Task: estimate the PBE result for the B2 CoAl(110) surface.
Answer: chlorine adatom adsorption energy E_ad at the PBE level -1.30 eV